First-principles data

Q: What does HSE06 give for the (010) surface plane of Mo3W2V3 (space group Immm) (film thickness 6.5 Å) (remark: doubtful: it includes the strain energy of another functional's geometry)?
A: The surface energy is 3.4 J/m2.

Q: What does PET-OMAD-S (machine-learned potential) give for the (110) surface plane of AlY8 (space group I4/mmm) (film thickness 14.8 Å)?
A: The surface energy is 0.9 J/m2.